DFT results

Task: estimate the GGA-PBEsol result for a (0001) slab of dhcp Al (slab thickness = 7.0 Å).
Answer: specific surface energy 0.93 J m⁻²
When Al (Fm-3m) is measured, the mean surface energy is 1.08 J/m² (at the melting point).

Task: estimate the GGA-PBEsol result for Al5GaN6 (P31m, #157).
Answer: S-wave velocity of the polycrystalline material 5.570 km s⁻¹ and ΘD (elastic) 838.2 K

Task: estimate the GGA-PBE result for LaPdGa6 (P4/mmm, #123).
Answer: density of states N(E) averaged over approximately EF ± 0.4 eV 0.330 states/eV per atom

Q: What does r²SCAN give for the neutral N vacancy (VN) (site 3 of 8) in Sn2Si3GeN8 (Pm, #6) (28-atom cell, chemical potentials of the pure elements)?
A: The energy of formation is 3.76 eV.

Q: What does GGA-PBE give for YLuTa2O8 (C2, #5)?
A: The computed bandgap is 4.00 eV.

Task: estimate the GGA-PBE result for HfTiN2 (P1).
Answer: a-axis length 3.127 Å, length of lattice vector b 5.415 Å and c lattice constant 8.203 Å

Task: estimate the r²SCAN result for a (10-10) slab of PbCdTe2 (R-3m, #166) (slab thickness = 3.9 Å).
Answer: ionisation energy 4.35 eV

Task: estimate the GGA-PBE result for an Al substitutional on Sn (AlSn) in SnSi2Ge3 (P3m1, #156) (substitution level 1/4).
Answer: density of states N(E) averaged over approximately EF ± 0.4 eV 0.096 states/eV per atom

Q: What does rev-vdW-DF2 give for neutral C in an interstitial position (C(i)) in CrSiTe3 (R-3, #148) (cell size N_atoms = 30)?
A: The maximum host-atom displacement Δr_max is 0.567 Å.

Q: What does WC give for the (100) surface of Pd2GeSi (Pmn21) (3.5 Å film)?
A: The computed bandgap is 0.00 eV.

Task: estimate the rVV10 result for V2MoO8 (Cm, #8) (remark: doubtful).
Answer: average electron effective mass 1.31 mₑ

Q: What does PET-OMAD-S (machine-learned potential) give for Na2Ag3Cl5 (C2/m, #12)?
A: The bulk modulus B0 is 40 GPa.

Task: estimate the PET-OMat-S (machine-learned potential) result for Nb5W3C8 (I4/mmm, #139).
Answer: ΘD (elastic) 577.9 K

Task: estimate the GGA-PBE result for a (001) slab of ordered Ta0.5Nb0.5W (C2/c, #15) (slab thickness = 6.9 Å).
Answer: average nearest-neighbor distance 2.739 Å, distance between the top and bottom atomic planes of the slab 4.658 Å and minimum distance between any two atoms 2.701 Å

Task: estimate the r²SCANh result for BiGaO3 (R3c, #161).
Answer: computed largest energy gap near the Fermi level 4.330 eV and computed HOMO-LUMO energy gap ΔEHL 4.330 eV

Task: estimate the GGA-PBEsol result for an atomically thin sheet of Ba2ZrSnP2Cl2 (remark: doubtful: the cell and its end members may not have kept one structure).
Answer: enthalpy of mixing from the two-dimensional end members BaSnPCl and BaZrPCl of the same structure type -68.37 meV/atom